Calculated properties

hydrogen-terminated 4H-SiC(11-20) surface, reaction SiHCl(g) + H* → SiH2Cl* (insertion in a surface bond) at a surface Si atom, 1.07 nm² surface cell / transition-state theory on HSE06-D3(BJ)//r2SCAN+rVV10 (remark: not checked against measurements) / log rate (base 10, s⁻¹ per free site) with the gas at 1 Torr as the initial state, at 1100 °C 3.6 / log rate (base 10, s⁻¹ per free site) with the gas at 1 Torr as the initial state, at 1350 °C 3.4 / log rate (base 10, s⁻¹ per free site) with the gas at 1 Torr as the initial state, at 1600 °C 3.2 / log10 k_ads→TS (k in s⁻¹) at 1100 °C 11.1 / log10 k_ads→TS (k in s⁻¹) at 1350 °C 11.3 / log10 k_ads→TS (k in s⁻¹) at 1600 °C 11.4
silicon-I, As–Al defect pair (AsSi–AlSi), charge 0, atom: Si with 3 Si at 2.34 to 2.35 Å and 1 Al at 2.41 Å, 2.4 Å from the defect / r2SCAN ΔSCF (remark: such values missed their lab check; one k-point can split like atoms by about 0.3 eV; the frozen core may make Si's shifts 10 to 20% too large) / binding-energy shift of the Si 2p photoemission peak from its position in the defect-free material -0.54 eV / Si 2p BE shift due to initial-state effects, relative to the perfect lattice -0.55 eV / final-state term of the Si 2p CLS (referenced to the defect-free bulk) 0.01 eV
hcp Ru(0001) / 7.1 O atoms per nm² / fcc Rh(111) junction, bottom → top, ε_max = 0.3%, close-packed rows ∥ / DFT (PBEsol) (remark: the same calculation in r2SCAN missed its lab check; an idealized interface; the parted faces rebuild) / minimum work of separation 2.85 J/m2
amorphous SiO2 with 2.1 OSiMe3 and 2.1 OH per nm², O atom (in O4Ru; bonded to Ru; one of 2 alike) of reacted RuO4 (turned into CH3O4Ru (with CH3 from the slab, on Si)), coverage 0.69 × 10¹⁴ cm⁻² / HSE06 ΔSCF on r2SCAN+rVV10 geometries (remark: its lab check passed, but had no case like this; one small patch, and a learned potential made the glass; the surface is metastable, as it has a lower form; other products may be lower) / O 1s XPS peak position on a binding-energy scale zeroed at the adsorbate-free surface's vacuum level and calibrated with one measured line 536.64 eV / O 1s binding energy shift relative to the substrate peak -0.90 eV
rutile tin dioxide in P4_2/mnm, Fe-on-Sn substitution (FeSn), charge -1, spin 5/2, about D2h symmetry, nucleus: Sn with 6 O at 2.04 to 2.09 Å, 3.16 Å from the atom with the most spin, mean of 2 alike / DD-PBE0 on HSE06 geometries / Voronoi spin population of the atom 0.004 electrons
regular In-O bond near the a-Al2O3/a-InGaZnO4 interface, 2.0 Å into the amorphous InGaZnO4 from interface 1, total charge 0, reaction: In-O + NH3 → In-NH2 + H-O / hybrid DFT (HSE06) (remark: one path at one site in one model; the bonds that change differ from those named; an end point may not be fully relaxed; more than one step, with one saddle converged; not checked against measurements) / transition-state energy relative to the isolated neutral site and gas-phase NH3 1.24 eV
clean TiN(100) surface, full inhibitor layer of butanethiol (bound by BuSH → C4H9S* + ½ H2), inhibitor coverage 5.6 nm⁻² (molecules), 1.78 nm² cell / rev-vdW-DF2//r2SCAN+rVV10 (remark: r2SCAN+rVV10 missed its lab check on layers' densities and losses; its electronic state is in doubt) / mean per-molecule reaction energy (ΔE) -1.26 eV / reaction energy for re-adsorption of the most weakly bound molecule -0.77 eV
hydroxylated monoclinic HfO2(-111) surface (2.3 terminal OH/nm², 2.3 bridging OH/nm²), C atom (in C6H15HfN2; bonded to H, N, C and Hf) of the adsorbed product of the step O-Hf(NEtMe)3* → O-Hf(NEtMe)(NMeCHMe)* + HNEtMe (earlier: Hf(NEtMe)4 binds at O-H and loses NEtMe as HNEtMe), coverage 0.76 × 10¹⁴ cm⁻² / PBEsol ΔSCF on r2SCAN+rVV10 geometries (remark: its lab check passed, but had no case like this; the product may have lower forms) / C 1s XPS peak position on a binding-energy scale zeroed at the adsorbate-free surface's vacuum level and calibrated with one measured line 288.80 eV
bare Mo(110), ordered monolayer of the phosphonic acid C4H11O3P (R-PO(OH)2 → RPO3* + H2, R = butyl), 4.09 molecules per nm², 2 per cell / BEEF-vdW on rev-vdW-DF2 geometries (remark: this kind of calculation missed its lab check; such changes were mostly too negative) / change in work function after coating (Δφ) -1.21 eV
gaseous N,N'-dimethyl-2,4-pentanediimine (enamine) (Hnacnac), N atom (bonded to H and 2 C; donating an H bond to N), isolated molecule / r2SCAN ΔSCF on r2SCAN+rVV10 geometries / N 1s binding energy (referenced to the vacuum level, calibrated to one measured line) 404.39 eV / N 1s binding energy shift relative to N bonded to 3 H in gas-phase NH3 -1.13 eV / initial-state N 1s chemical shift referenced to N bonded to 3 H atoms in the free NH3 molecule 0.74 eV / N 1s BE shift due to final-state effects, referenced to N with 3 bonded H neighbors in NH3 vapor -1.87 eV
the reaction Al(CH2CHCH2)I* → AlI* + CH2CHCH2* on Al/Co-terminated CoAl(110) / harmonic transition-state theory on rev-vdW-DF2 (remark: this method missed its lab check on barriers; an earlier saddle may be higher) / log10 k_f(200 °C) in s⁻¹ 9.6 / log10 k_f(300 °C) in s⁻¹ 10.3 / log10 k_f(400 °C) in s⁻¹ 10.7 / log10 of the site-normalized backward rate constant in s⁻¹ at unit coverages, 300 °C 8.9
a shorted capacitor of tetragonal (P4mm) PbTiO3 (001) between Ir(001) electrodes, 17 cation planes thick, ending in TiO2, fcc Ir strained to fit the film, abrupt single-domain model / spin-polarized r2SCAN+rVV10 on geometries relaxed without spin (remark: the same calculation in HSE06 missed its lab check; carriers spilled into the film in r2SCAN+rVV10, so barriers and fields reflect a pinned band edge, not the interface) / electron Schottky barrier height with polarization pointing away from the interface 0.49 eV / n-type Schottky barrier with polarisation pointing towards the interface -0.39 eV / hole injection barrier at the electrode from which the polarization points away 1.50 eV / hole Schottky barrier height with polarization pointing toward the interface 2.38 eV